1. Co2NiAl2 (space group R3m): DFT-PBEsol formation enthalpy -0.36 eV atom⁻¹
2. Ta2NbN3 (space group P63/mmc): DFT-PBEsol minimum optical phonon frequency ω_min at the Γ point (imaginary modes negative) 78.21 cm^-1, phonon-limited in-plane resistivity ρab at room temperature 16.25 μΩ-cm, phonon contribution to the c-axis resistivity at room temperature 22.65 μΩ-cm, total EPC strength λ 0.324, electron MFP at room temperature 10.34 nm
3. BiIn2ScTe6 (space group Cm): optB88-vdW (remark: doubtful: it includes the strain energy of another functional's geometry) formation enthalpy -0.48 eV atom⁻¹
4. BiSbTe5 (space group Cm): vdW-DF3-opt1 formation enthalpy 0.00 eV atom⁻¹
5. AlAu2Cu9 (space group P-3m1): DFT-PBEsol DOS within ~0.4 eV of EF 0.310 states/eV per atom, VRH shear modulus G 47.50 GPa, VRH Young's modulus 130.0 GPa, maximum zone-centre phonon frequency ω_max of the modelled cell 298.3 cm^-1, enthalpy of mixing ΔH_mix from the Pm-3m end members AuCu3 and AlCu3 16.63 meV/atom, isotropic Poisson ratio (VRH) 0.368
6. BeGeAs2 (space group I-42d): DFT-r2SCAN mass per unit volume 4.859 g/cc, average nearest-neighbor distance 2.301 Å, a 5.400 Å, lattice parameter c 10.85 Å, average nearest-neighbor distance at the 4-coordinate Be site 2.257 Å
7. In2GaAlP3Sb (space group Cm): DFT-HSE06 calculated direct band gap 0.922 eV
8. NbTa2W3 (space group P4/mmm): PET-MAD-S 1.6 (machine-learned potential) (remark: without LO-TO splitting) top zone-centre optical mode 205 cm^-1
9. Ge2SSe3 (space group Cm), -3.6% biaxial strain in the (001) plane, other dimensions held: SevenNet-l3i5+D3(BJ) (machine-learned potential) (remark: doubtful: it relaxed to a cell whose proportions differ from the given one's by over 8%; without LO-TO splitting) top zone-centre optical mode 402 cm^-1
10. SrCu2Te2 (space group I4/mmm), +2.4% uniaxial strain along [100]: rev-vdW-DF2 (remark: without LO-TO splitting) top zone-centre optical mode 137 cm^-1
11. HfVP (space group P-62m): DFT-PBEsol net magnetic moment μ 0.25 μB per atom
12. CuGaC4N4 (space group P-43m), -0.75% uniaxial strain along [111]: PET-OMat-S (machine-learned potential) strain energy per atom 0.128 meV/atom, uniaxial stress (+ tensile, − compressive) -0.228 GPa